{"formula": "bare (1-102) surface of α-Al2O3", "case": "etch step *Al + *OH + HCl(g) → *Al-Cl + H2O(g) (HCl turning OH into H2O; once the site has reacted with 1 HCl), 1.22 nm² slab model", "xc": "r²SCAN+rVV10", "newly formed Al–Cl bond distance in the product state [angstrom]": 2.15}